First-principles data

According to r2SCAN+rVV10, HfCrAlC in P-6m2, No. 187 has a N(E) within ~0.4 eV of E_F of 0.355 states/eV per atom, a degree of spin polarisation around E_F of 13.07 % and a maximum local spin moment of 1.946 μB.
At the TASK level, a neutral Zr vacancy (next to 1 Bi and 11 Zr) in Zr8Bi in I4/mmm (27-atom cell) shows a N(E) within ~0.4 eV of E_F of 0.995 states/eV per atom.
According to r²SCAN, a neutral Ge-on-Y antisite in YPt2Ge in P63/mmc (32-atom cell) has a N(E) within ~0.4 eV of E_F of 0.372 states/eV per atom.
At the r2SCAN+SOC level, a platinum substitutional on rhodium (Pt_Rh) in HfRhNi4 in F-43m, No. 216 (1 in 4) shows a N(E) within ~0.4 eV of E_F of 1.158 states/eV per atom.
According to HSE06, a rhenium substitutional on cobalt (Re_Co) in delafossite PdCoO2 (1 in 7) has a N(E) within ~0.4 eV of E_F of 0.141 states/eV per atom, a degree of spin polarisation around E_F of -12.61 %, a net magnetic moment of the simulation cell (spin only) of 2.98 μB and a maximum local spin moment of 1.700 μB.
According to rev-vdW-DF2, Zr6NbC7 in R-3m has a N(E) within ~0.4 eV of E_F of 0.218 states/eV per atom.
According to HSE12, Ge3SiC in Cm, No. 8 has a N(E) within ~0.4 eV of E_F of 0.009 states/eV per atom.
At the LDA level, Mg14GaSn in P-6m2, No. 187 shows a N(E) within ~0.4 eV of E_F of 0.411 states/eV per atom.